Compound  Space group  Case  Functional  Electron affinity [eV]
BiSrBaAt  R3m  (11-20) face, 7.5 Å thin film  sX-LDA  3.11